Calculated properties

An O atom (bonded to 3 In and 1 Zn; 3.60 Å from the defect) at interstitial H (charge -1; as a hydroxyl; nearest metals In at 2.6 Å, In at 2.7 Å, Ga at 2.8 Å, In at 2.8 Å and In at 3.0 Å) in amorphous InGaZnO₄ generated with a cooling rate of 270 K/ps was studied in HSE06 on r²SCAN geometries (remark: such values missed their lab check; a learned potential made the glass; metals trap two of the electrons, and in HSE06 such forms are almost never as stable as charge +1; includes a lasting rearrangement of the glass), where its C_Q (e²qQ/h) of ¹⁷O equals 1.92 MHz. HfCl4 adsorbed on a full inhibitor layer of acetylacetone (enol) (bound by Hacac → C5H7O2* + H*; 2.6 per nm²), less one molecule per cell, on bare (001) face of TiSi₂ in the C54 structure (Strukturbericht notation) (1.57 nm² surface unit cell, gas-phase pressure of 10 Pa) was studied in transition-state theory on optB88-vdW//r²SCAN+rVV10 (remark: not checked against measurements; the slab has a lower form; with estimated vibrations), where its log10 of the equilibrium fractional coverage by the intact molecule at 250 °C, ignoring reactions equals 0.0. Within HSE06-D3(BJ)//r²SCAN+rVV10, the reaction C-H* + RuO4 → C-(RuO4·H)* on model SiOCH: methylated a-SiO₂, 2.8 Si-CH₃ nm⁻², 1.4 OH nm⁻² (cell footprint 1.45 nm²) (remark: not checked against measurements; one patch of a glass that a learned potential made; the slab may have a lower form) is found to have a ΔE_rxn (separated reactants → adsorbed products, surface annealed) of -2.16 eV. Within r²SCAN, the F_C-V_Si associate in 4H-SiC (most stable geometry for each charge state) (remark: not checked against measurements) is found to have a V_rel (q = 0) of 3.6 Å3, a strain derivative of the formation energy in charge state 0 under tensile biaxial strain in the (001) plane of -55 meV/%, a dE_f/dε for uniaxial stress ∥ [100] (ε > 0 in tension, q = 0, min. over orientations) of -44 meV/% and a strain derivative of the defect formation energy for uniaxial stress along [100] (tensile strain positive), charge state 0, maximum over defect orientations of 15 meV/%. Ru(cyclo[CH2CHCHCHCHCH])(C6H6) adsorbed on Al-terminated RuAl(100) was studied in r²SCAN+rVV10//rev-vdW-DF2 (remark: the same calculation in rev-vdW-DF2 missed its lab check; some starts fell apart, so it may be short-lived), where its formation energy w.r.t. Ru(s) + CH₄(g) + H₂(g) equals 14.14 eV. The reaction O-H* + RuO4 → O-RuO3(OH)* on amorphous TiO₂ with 4.1 OH/nm² (1.46 nm² surface unit cell, gas-phase pressure of 10 Pa) was studied in transition-state theory on HSE06-D3(BJ)//r²SCAN+rVV10 (remark: r2SCAN+rVV10 missed its lab check on sticking probabilities; its electronic state is in doubt; one patch of a glass that a learned potential made), where its log10 kr (reverse reaction, kr in s⁻¹) at 250 °C equals 8.7. HCl-mediated In–P bond scission in the InP model cluster InCl₂(H₂O)-PH₂ in water (with 3 extra waters treated explicitly, 1 mol L⁻¹ preassembled etchant, metal first coordinates the incoming group) was studied in ωB97M-V/SMD//B3LYP-D4 (remark: this method missed its lab check; includes the metal's uptake of water; the metal may hold too few waters), where its ΔG(separated reactants → reactant complex) at 25 °C equals 15.9 kJ/mol, its Gibbs free energy of the first transition state (In-Cl bond formation) relative to the separated reactants at 25 °C equals 23.7 kJ/mol, its Gibbs free energy at 25 °C of intermediate Int1 (after the metal binds a new ligand other than water, before bond cleavage) referenced to the infinitely separated reactants equals -16.0 kJ/mol, its relative Gibbs energy of TS2 (hydrogen transfer, 25 °C, separated reactants as zero) equals 33.0 kJ/mol, its Gibbs energy of the 2nd intermediate with respect to the infinitely separated reactants at 25 °C (bond retained, new group other than water coordinated to the metal) equals -31.9 kJ/mol and its Gibbs free energy change from the isolated reactants to transition state 3 (indium–phosphorus bond scission) at 25 °C equals -17.6 kJ/mol. The etch step (*N)3Si(OH) + H2O(g) → (*N)2Si(OH)2 + *NH (H2O breaking the Si-N back bond, with a neighbouring group of the surface as the proton's relay) on amorphous Si3N4 with 4.3 NH2 and 4.3 NH per nm² (at the Si that starts bonded to O at 1.65, N at 1.74, N at 1.75 and N at 1.77 Å, whose 1.75 Å bond breaks, 1.16 nm² cell) was studied in HSE06-D3(BJ)//r²SCAN+rVV10 (remark: not checked against measurements; one patch of a glass that a learned potential made; one site of one small amorphous model; the surface is metastable, as it has a lower form), where its E_ads = E(surface + reactant) − E(surface) − E(reactant) equals -0.56 eV and its energy change on forming the product from the separated reactants at the most favourable site identified equals -0.68 eV. Within r²SCAN+rVV10 with PBEsol's Born charges and ε∞, scandium- and vanadium-doped TiO₂ anatase (1 Sc and 1 V in place of titanium in 8 formula units) (lowest in energy of the arrangements tried, relaxed to σij = 0, P4̄2m space group, ideal anatase frame with a ≤ b, one domain, fixed-strain response at 0 K) (remark: this method missed its lab check) is found to have a relative permittivity εr in the b direction from the D–E chord between ±1 MV/cm of 57.8, an induced polarisation along the b axis at 1 MV/cm of 5.03 μC/cm2 and an energy-storage density W at E = 1 MV/cm (E ∥ b) of 2.50 J/cm³. Within HSE06 on r²SCAN geometries, an In atom (bonded to 6 O at 2.11 to 2.25 Å) (the lower in coupling of 2 such) in amorphous In₂O₃ (melt-quench model no. 4, without defects) (remark: such values missed their lab check, which had only other elements; a learned potential made the glass) is found to have a C_Q(¹¹⁵In) of 123 MHz. Within r²SCAN, amorphous AlN with one added Ga atom (charge 0 e, most stable site in each amorphous cell, cell-averaged) (remark: this method missed its lab check; a learned potential made the glass; charge or spin leaves the guest in some cells) is found to have a minimum interatomic distance to Ga of 1.95 Å. Within transition-state theory on HSE06-D3(BJ)//r²SCAN+rVV10, the reaction O-[C3H9Si]* + MoCp2H2 → O-MoH(C5H5)2* + [C3H9Si]H (MoCp2H2 = bis(cyclopentadienyl)dihydridomolybdenum) at a full inhibitor layer of (dimethylamino)trimethylsilane (bound by SiMe3(NMe2) + H* → SiC3H9* + C2H7N; 2.7 per nm²), less one molecule per cell, on amorphous Al₂O₃ with 7.2 OH/nm² (1.11 nm² surface unit cell, gas-phase pressure of 10 Pa) (remark: not checked against measurements; from a constrained structure, not a true saddle; one patch of a glass that a learned potential made; the slab has a lower form; with estimated vibrations) is found to have a log10 of the first-order rate constant for reaction of the adsorbed species, in s⁻¹, at 250 °C of -22.3. Within harmonic transition-state theory on RPBE//rev-vdW-DF2, the reaction Mo(CH3NCH2)* → Mo* + CH3NCH2* on Mo(321) (remark: an earlier saddle may be higher) is found to have a base-10 logarithm of the forward reaction rate constant in s⁻¹ at 200 °C of 9.3, a base-10 logarithm of the forward reaction rate constant in s⁻¹ at 300 °C of 9.9, a base-10 logarithm of the forward reaction rate constant in s⁻¹ at 400 °C of 10.4 and a 300 °C reverse rate constant per site at unit coverages, log10(k/s⁻¹) of 10.7. The In_Hf-V_O associate in monoclinic HfO₂ (charge state 0, total spin 1/2, O site with CN = 3 (avg. O–Hf 2.08 Å), point group ≈ C1) was studied in PBEsol on HSE06 geometries (remark: this charge is never the stable one), where its N↑ − N↓ summed over all Hf atoms equals 0.26 electrons, its N↑ − N↓ summed over all In atoms equals 0.30 electrons and its N↑ − N↓ summed over all O atoms equals 0.44 electrons. Cd_Si in Si (most stable geometry for each charge state) was studied in DD-r²SCAN (remark: the spin is unsure), where its ΔV_rel (q = +1, EF = EV) equals 11.0 Å3, its V_rel (q = +1, EF = CBM) equals 8.3 Å3, its sensitivity of the defect formation energy to biaxial tensile strain in the (001) plane, charge state +1, electron chemical potential at the VBM equals -86 meV/% and its formation energy change per unit tensile strain under [110] uniaxial stress, q = +1, EF at the valence band maximum equals -40 meV/%. Within r²SCAN, an O atom (bonded to 2 In and 1 Ga; 3.53 Å from the defect) at an O vacancy holding two H (charge +2; as one H on metal and a hydroxyl; the missing O was bonded to 2 Ga and 1 Zn; nearest metals Ga at 1.8 Å, Ga at 1.9 Å, Zn at 2.1 Å, Ga at 2.5 Å and Ga at 3.7 Å) in amorphous In-Ga-Zn oxide (In:Ga:Zn = 2:1:1) (remark: such values missed their lab check; a learned potential made the glass) is found to have a C_Q (e²qQ/h) of ¹⁷O of -2.93 MHz and a quadrupole asymmetry parameter η of 0.57. The reaction Ru(EtCp)2 → C14H17Ru* + H* (by C-H scission; Ru(EtCp)2 = bis(ethylcyclopentadienyl)ruthenium) at a full inhibitor layer of 1,2-ethanedithiol (bound by ethanedithiol → C2H5S2* + ½ H2; 3.2 per nm²), less one molecule per cell, on bare (0001) face of ruthenium (1.57 nm² surface unit cell, gas-phase pressure of 10 Pa) was studied in transition-state theory on rev-vdW-DF2//r²SCAN+rVV10 (remark: not checked against measurements; with estimated vibrations), where its activation energy of the reaction from the adsorbed state, from the local Arrhenius slope at 250 °C equals 0.33 eV, its log10 of the first-order rate constant for reaction of the adsorbed species, in s⁻¹, at 250 °C equals 9.7, its log10 kr (reverse reaction, kr in s⁻¹) at 250 °C equals 6.5 and its log10 of the reactive sticking probability at 250 °C equals -0.1. The reaction [C4H9O3P]H* + HfCl4 → [C4H9O3P]HfCl3* + HCl at a full inhibitor layer of butylphosphonic acid (bound by BuPO3H2 + OH* → PC4H10O3* + H2O; 4.7 per nm²) on amorphous Ta2O5 with 4.7 OH per nm² (1.27 nm² cell, gas at 10 Pa) was studied in transition-state theory on ωB97M-V//r²SCAN+rVV10 (remark: not checked against measurements; one patch of a glass that a learned potential made; the slab has a lower form; with estimated vibrations), where its log10 of the net rate per site in s⁻¹ at 150 °C, for this reaction in the absence of competing ones equals -2.5, its log10 of the net rate per site in s⁻¹ at 250 °C, for this reaction in the absence of competing ones equals -2.3 and its log10 of the net rate per site in s⁻¹ at 350 °C, for this reaction in the absence of competing ones equals -2.1. An O atom (bonded to 1 Ga and 3 Zn at 1.92 to 2.08 Å) in amorphous Ga-Zn oxide (Ga:Zn = 1:2) (defect-free, quenched sample 1) was studied in HSE06 on r²SCAN geometries (remark: such values missed their lab check; a learned potential made the glass), where its C_Q (e²qQ/h) of ¹⁷O equals -2.24 MHz. Interstitial F in RuSi (Pm-3m) was studied in r²SCAN (remark: a host atom left its site as it relaxed), where its point-defect relaxation volume from a 216-site supercell calculation equals 16.4 Å3, its separation between the defect atom and its nearest Si neighbour equals 1.57 Å and its QTAIM charge of the F defect atom equals -0.97 e. gas-phase ligand exchange between Cu(acac)2 and Zn(C₂H₅)₂ to give Cu(C₂H₅)(acac) and Zn(C₂H₅)(acac) (acac: acetylacetonate) was studied in transition-state theory with Eckart tunneling on PW6B95-D3(BJ)//ωB97X-D3(BJ) (remark: not checked against measurements; overstated, as the saddle lies below the reactants), where its log10 of the bimolecular rate constant in cm³/(molecule·s) at 100 °C (high-pressure limit) equals -13.4, its log10 of the bimolecular rate constant in cm³/(molecule·s) at 200 °C (high-pressure limit) equals -14.0, its log10 of the bimolecular rate constant in cm³/(molecule·s) at 300 °C (high-pressure limit) equals -14.4 and its log10 of the bimolecular rate constant in cm³/(molecule·s) at 400 °C (high-pressure limit) equals -14.6. Within r²SCAN, an O atom (bonded to 1 In and 2 Zn; 2.71 Å from the defect) at an O vacancy holding two H (charge +2; as one H on metal and a hydroxyl; the missing O was bonded to 2 In and 2 Zn; nearest metals Zn at 1.8 Å, In at 2.1 Å, In at 2.4 Å, Zn at 3.0 Å and Ga at 3.4 Å) in amorphous oxide with a metal composition of In:Ga:Zn = 1:1:2 (remark: such values missed their lab check; a learned potential made the glass) is found to have a C_Q (e²qQ/h) of ¹⁷O of 4.63 MHz and a quadrupole asymmetry parameter η of 0.17. Within RPBE-D3//r²SCAN+rVV10, InCl₃ bound to hydroxylated monoclinic ZrO₂(1̄11), areal density of bridging OH 4.5/nm² (molecular adsorbate, areal density 0.75 nm⁻²) (remark: not checked against measurements; counts from the monomer, though the vapour can be largely dimers; a bond of the surface opens) is found to have an Ead (negative values indicate attraction to the surface) of -2.37 eV. Znᵢ in hexagonal BN (each chemical potential set to the energy per atom of the pure element) was studied in rev-vdW-DF2 with HSE06 band edges (remark: a lower state may be missing; not checked against measurements), where its formation energy with the Fermi level at midgap equals 4.14 eV and its most stable charge state with the Fermi level at midgap equals 0.00 e.